DFT results

| Formula | Space group | System | Functional | Remark | Result | experimental value |
|---|---|---|---|---|---|---|
| WPd7 | I4/mmm | at 1.5 GPa | GFN1-xTB (tight binding) | - | atomic volume 16 Å³/atom | - |
| Sc₆BC | P2/m | (001) plane strained biaxially by +0.8% | N12 | - | DOS near EF (about ±0.2 eV) 1.323 states/eV per atom | - |
| Hg₂GeTe₄ | I4̄ | biaxially strained by -3% in the (100) plane, cell otherwise fixed | DFT-r2SCAN | - | strain energy Es 13.27 meV per atom; average in-plane normal stress (+ tensile, − compressive) -2.217 GPa | - |
| HfZr3Mo2Si4 | Amm2 | - | HSE12 | - | DOS near EF (about ±0.2 eV) 0.240 states/eV per atom | - |
| cinnabar (mercury sulfide) | - | under an applied pressure of 1 GPa | r²SCAN+D3(BJ) | - | theoretical minimum direct band gap 1.578 eV | HgS (hexagonal, P3121) at ambient pressure: band gap = 2.0 eV (300 K) |
| Ta₃Hf₃Si₄ | Amm2 | - | PET-OMat-S (machine-learned potential) | without LO-TO splitting | highest-frequency Γ mode without LO–TO splitting 459 cm^-1 | - |
| Co₂RuGeSi₂ | Amm2 | -1% uniaxial deformation along [001] | DFT-r2SCAN | - | DOS near EF (about ±0.2 eV) 0.229 states/eV per atom; near-EF spin polarization 36.04 %; largest on-site spin moment 1.035 μB; strain energy Es 0.745 meV per atom; uniaxial stress (tension positive) -1.951 GPa | - |
| HfSiC₂ | P4̄m2 | - | DFT-PBEsol | - | atomic volume 13 Å³/atom | - |
| Sr8SnPbO12 | R-3 | -2% uniaxial strain along [11-20] | DFT-HSE06 | - | theoretical bandgap energy 3.8 eV | - |
| V₂TaHfO₆ | R3 | under an applied pressure of 15 GPa | DFT-HSE06 | - | largest on-site spin moment 2.425 μB | - |
| Ta₂Se₃ | P2₁/m | - | DFT-HSE06 | - | DOS near EF (about ±0.2 eV) 0.297 states/eV per atom | - |
| RuAsTe | P2₁ | - | GLLB-SC | - | harmonic mean of the directional hole effective masses 0.778 m_0 | - |
| CrGa₂TeO₈ | Cmmm | (001) plane strained biaxially by +2.4% | LAK | - | largest on-site spin moment 2.191 μB | - |
| VSn₂Se₄Te₂ | P3m1 | - | rev-vdW-DF2 | doubtful: it relaxed to a cell whose proportions differ from the given one's by over 8% | atomic volume 25 Å³/atom | - |
| silicon tetrafluoride | C2/c | (001) plane strained biaxially by -1% | rVV10 | - | strain energy Es 0.215 meV per atom; average in-plane normal stress (+ tensile, − compressive) -0.250 GPa | - |
| Ni₂CaBaSi₂ | P4mm | - | DFT-HSE06 | - | DOS near EF (about ±0.2 eV) 0.464 states/eV per atom | - |
| zirconium germanate | Cm | at the lattice parameters of TiGeO₄ | GW (G₀W₀@PBEsol) | - | theoretical minimum direct band gap 5.986 eV | - |
| TiHf₃O₈ | R3̄m | - | WC | - | harmonic mean of the directional hole effective masses 0.740 m_0 | - |
| AlPt₂Nb | Fm3̄m | - | DFT-HSE06 | - | DOS near EF (about ±0.2 eV) 0.475 states/eV per atom; mean Fermi velocity ⟨vF⟩ 6.076 10⁵ m/s | - |
| AlIn₅Sb₃As₃ | P3m1 | at the lattice parameters of Ga₅AlSb₃As₃ | DFT-HSE06 | - | theoretical bandgap energy 0.7 eV | - |
| NbSrF₆ | Fm3̄m | - | DFT (LDA) | - | DOS near EF (about ±0.2 eV) 1.646 states/eV per atom | - |
| Pb₇STe₆ | R3̄m | under an applied pressure of 2 GPa | GFN1-xTB (tight binding) | - | atomic volume 28 Å³/atom | - |
| Sn₃Si₃N₈ | C2 | - | DFT-r2SCAN | doubtful: two programs disagree under PBEsol | formation enthalpy -0.5 eV/atom | - |
| CuMn₂C | R3̄m | - | PBEsol+DMFT | - | largest lasting magnetic moment of any d shell in the paramagnetic regime 2.228 μB; largest instantaneous d-shell magnetic moment 2.771 μB | - |